When WVGe₂Si₂ in C2/m, no. 12 is calculated with HSE06 hybrid DFT, the E_form is -0.21 eV atom⁻¹.
When ThHfBr₈ in I-4m2, no. 119 is calculated with DFT (PBEsol), the E_form is -1.65 eV atom⁻¹.